## Cu2MgSiS4 (space group Pmn21), at 600 K
r²SCAN results
median phonon MFP for thermal transport: 58 nm
median vg (heat carriers): 2.7 km/s
median lifetime of heat-carrying phonons: 19 ps

## Ga₃AlO₆ (space group R3̄), 300 K
r²SCAN results
median phonon MFP for thermal transport: 84 nm
median vg (heat carriers): 4.4 km/s
median lifetime of heat-carrying phonons: 15 ps

## VBr3 (space group P-1), at 600 K
r2SCAN+U+rVV10 results
median phonon MFP for thermal transport: 7.8 nm
median vg (heat carriers): 1.7 km/s
median lifetime of heat-carrying phonons: 4.1 ps

## Zn₂(PO₄)(OH) (space group P1̄), 300 K
r²SCAN results
median phonon MFP for thermal transport: 36 nm
median vg (heat carriers): 2.7 km/s
median lifetime of heat-carrying phonons: 9.7 ps

## CdVO₃ (space group Pnma), 300 K
r2SCAN+U results
median phonon MFP for thermal transport: 25 nm
median vg (heat carriers): 2.3 km/s
median lifetime of heat-carrying phonons: 9.6 ps

## TlScTe₂ (space group R3̄m), 300 K
r2SCAN+rVV10 results
median phonon MFP for thermal transport: 16 nm
median vg (heat carriers): 1.7 km/s
median lifetime of heat-carrying phonons: 9.4 ps

## AuS (space group C2/m), 300 K
r2SCAN+rVV10 results
median phonon MFP for thermal transport: 50 nm
median vg (heat carriers): 1.7 km/s
median lifetime of heat-carrying phonons: 29 ps

## scheelite-type NdAsO₄, 600 K
r²SCAN results
median phonon MFP for thermal transport: 18 nm
median vg (heat carriers): 3.0 km/s
median lifetime of heat-carrying phonons: 4.8 ps

## CoPdPt₂O₆ (space group Cmmm), 300 K
r2SCAN+U results
median phonon MFP for thermal transport: 94 nm
median vg (heat carriers): 3.1 km/s
median lifetime of heat-carrying phonons: 26 ps

## Ga2Te2S (space group Cc), at 600 K
r2SCAN+rVV10 results
median phonon MFP for thermal transport: 33 nm
median vg (heat carriers): 1.7 km/s
median lifetime of heat-carrying phonons: 18 ps

## La4YN5 (space group I4), at 300 K
r²SCAN results
median phonon MFP for thermal transport: 9.4 nm
median vg (heat carriers): 2.7 km/s
median lifetime of heat-carrying phonons: 3.7 ps

## MnPtTeO₆ (space group P3̄1c), 300 K
r2SCAN+U results
median phonon MFP for thermal transport: 53 nm
median vg (heat carriers): 2.8 km/s
median lifetime of heat-carrying phonons: 18 ps

## NaSnP (space group P6₃mc), 300 K
r2SCAN+rVV10 results
median phonon MFP for thermal transport: 24 nm
median vg (heat carriers): 1.9 km/s
median lifetime of heat-carrying phonons: 12 ps

## Ba2FeInO5 (space group Imma), at 300 K
r2SCAN+U results
median phonon MFP for thermal transport: 15 nm
median vg (heat carriers): 2.5 km/s
median lifetime of heat-carrying phonons: 5.7 ps

## Ca2HfS4 (space group Cmmm), at 600 K
r²SCAN results
median phonon MFP for thermal transport: 10 nm
median vg (heat carriers): 2.7 km/s
median lifetime of heat-carrying phonons: 4.5 ps

## MnSiF₆ (space group R3̄), 300 K
r2SCAN+U results
median phonon MFP for thermal transport: 19 nm
median vg (heat carriers): 3.1 km/s
median lifetime of heat-carrying phonons: 5.7 ps